compound; case; method; remark; stable charge across the gap of amorphous In2O3 [e]
O vacancy with 2 Y substituting for 2 neighboring Hf near the a-HfO2/a-In2O3 interface; 0.0 Å into the amorphous HfO2 from interface 1; HISS; "one site in one model; shallow levels aren't counted"; 0.00